First-principles data

formula & system & method & remark & segregation energy from its most stable site in bulk Ir (negative if bound) [eV] \\
\hline
lateral Ta diffusion within the coincidence-lattice interface of Ir(111) on Ti-terminated TiN(111) & periodic interface cell with 16:13 surface cells, 13.9° between the lattices, TiN strain 0.8% × 0.8% & r2SCAN meta-GGA & this method missed its lab check; an idealized interface; metastable, as the host can rebuild around the defect & 0.21 \\